Simulation summary

r²SCAN gives Al2SiO5 (C2/c) a ρ of 3.99 g/cm^3, a decomposition energy ΔE$_d$ (compound minus competing phases) of 85 meV/atom and a cohesive energy E$_c$ of 6.38 eV/atom. In the lab, Al2SiO5 (andalusite, Pnnm) shows a density of 3.1 g/cm³.
r²SCAN gives MnFePt$_2$ (P4/mmm, No. 123) a shear modulus of elasticity of 88 GPa and an elastic modulus (E) of 229 GPa.
r2SCAN+U gives CoGaGeO5 (P-1) a ΔE$_f$ of -1.75 eV/atom.
r²SCAN gives YMn2Co (Pnma) a mean atomic volume of 17.6 Å³/atom.